HSE06+D3(BJ) run on S vacancy with added 2 F near the interface of amorphous SiO2 on monolayer MoS2, 1.5 Å into the monolayer MoS2 from interface 1 (remark: one site in one model; shallow levels aren't counted; a nearby site is lower; a lower state of another sort isn't counted; the defect moves or rebonds away from this site; includes a wider rearrangement of the stack) finished: stable charge state with the Fermi level at the VBM of monolayer MoS2 = 2 e, thermodynamically stable charge state q at EF = Ec of monolayer MoS2 = -1 e